Computed values

| crystal | space group | system | functional | remark | result |
|---|---|---|---|---|---|
| W2AlSi3 | P4mm | - | DFT (r2SCAN) | - | energy of the cheapest swap of two unlike atoms 0.03 eV |
| BiPd2Th2 | P4/mbm | - | DFT (r2SCAN) | - | volume 24.7 Å³ per atom |
| diniobium carbide (Nb2C) | Pnma | (011) facet | DFT (r2SCAN) | - | work function 3.81 eV |
| Bi3Sr7O2 (101) surface | I4/mmm | - | r2SCAN+rVV10 | - | surface energy 0.59 J/m² |
| wurtsalt ZrZnN2 | P3m1 | - | HSE06+D3 | - | formation energy -1.10 eV per atom |
| AlHo3C3 (101) surface | Pmma | - | r2SCAN+D4 | - | surface energy 1.48 J/m² |
| SnMgAg2Te4 | I-42m | - | DFT (r2SCAN) | - | density 5.36 g/cm³; energy above competing phases 8 meV/atom; cohesive energy 2.85 eV/atom |
| Ni2Co3Y | P6/mmm | - | DFT (r2SCAN) | - | shear modulus 43 GPa; Young's modulus 116 GPa |
| Zn5Se4S | I-4 | - | an optimally tuned hybrid (PBE-based) | - | tuned share of exact exchange at short range 34.0 %; spread of the Wannier function that it's tuned on 3.06 Å² |
| TaSc2N3 | Pnma | - | r2SCAN+rVV10 | - | shear modulus 191 GPa; Young's modulus 463 GPa |
| Ga2BaAs2 | P2_1/c | - | evGW0 | - | calculated band gap 1.89 eV |
| Zr4MoC5 | R-3m | interstitial Cl | DFT (r2SCAN) | with one C atom pushed out of its site | volume that one added Cl atom takes up 30.3 Å³ |
| PrRuSi | P4/nmm | - | DFT (r2SCAN) | - | density 7.14 g/cm³; energy above competing phases -35 meV/atom; states at Fermi level 0.65 per eV per atom |
| InBiSe3 (0001) surface | R3m | - | HSE06, as a correction to r2SCAN+rVV10 | from the mean of two unlike faces | ionisation energy by HSE06 5.76 eV; electron affinity by HSE06 at the most stable face 4.68 eV |
| Sb2OSe2 | C2/m | - | HSE06+D3 | - | formation energy -0.61 eV per atom |
| Hg2MgY | Fm-3m | - | DFT (r2SCAN) | - | calculated band gap 0.00 eV |
| RuAg24P23S24 | Cm | - | DFT (r2SCAN) | the magnetic order is undecided | largest atomic moment 0.38 μB; magnetisation 0.01 T; lead of parallel spins over the best other order 0.0 meV per magnetic atom |
| Ga3IrTi2 | P6_3/mmc | - | DFT (r2SCAN) | - | formation energy -0.60 eV per atom |
| Cu7YLa8O24 | Pm-3m | - | r2SCANh | - | volume 11.8 Å³ per atom |
| Zr2Hf3Ge3 | Cmcm | slab: large | RPBE | −2.54 eV and −2.50 eV on other faces | adsorption energy of OH by RPBE -2.159 eV |
| ZrSi2O6 | C2/c | - | DFT (r2SCAN) | - | formation energy -3.21 eV per atom |
| In2NbTi3N2 | P3m1 | - | DFT-LDA | - | formation energy -1.22 eV per atom |
| Tb4Se5 | I4/m | - | r2SCAN+rVV10 | 4f moments left out | net magnetic moment 0.00 μB per atom |
| tribarium silicate (Ba3SiO5) | I4/mcm | - | DFT (r2SCAN) | - | electronic permittivity by r2SCAN 3.55 |
| Cu2SiO3 | Cmc2_1 | - | hybrid DFT (HSE06) | - | calculated least direct gap 3.06 eV; density 4.44 g/cm³; energy above competing phases 121 meV/atom |
| Ga3Ni4Y2 | Cmce | - | DFT (r2SCAN) | - | formation energy -0.55 eV per atom |
| Ga6Ba5O14 | Cmc2_1 | - | DFT (r2SCAN) | - | calculated band gap 3.52 eV |
| BiCoZr | F-43m | - | r2SCAN+rVV10 | - | shear modulus 72 GPa; Young's modulus 184 GPa |
| Th3P2Te | P6_3/mmc | - | DFT (r2SCAN) | - | volume 27.4 Å³ per atom |
| Bi16O40CS7 (001) surface | P1 | - | DFT (r2SCAN) | - | surface energy 0.50 J/m² |
| Ga7Cu5La | Imm2 | - | DFT (r2SCAN) | - | calculated band gap 0.00 eV |
| Pb8Zr5Ti3O24 | Pm | Cu on Zr's site | the study of a defect (r2SCAN, along one configuration coordinate) | - | width of the defect's emission band at half its height, at 300 K 0.70 eV; defect's Huang-Rhys factor 58.4 |